At the HSE06 level, hexagonal rubidium niobium rhenium telluride Rb2Nb3Re3Te6 (P-6) shows a computed band gap E_g of 0.94 eV.

According to HSE06, orthorhombic potassium sodium oxide KNaO (Fddd) has a computed band gap E_g of 3.14 eV.